crystal & space group & system & theory & average local moment magnitude [μ_B] & max. abs. site magnetic moment [μ_B] \\
\hline
CoSi & P213 & randomly placed interstitial N atoms, 6.2 per 100 lattice sites, begun with parallel moments & LDA on PBEsol geometries & 0.00 & 0.00 \\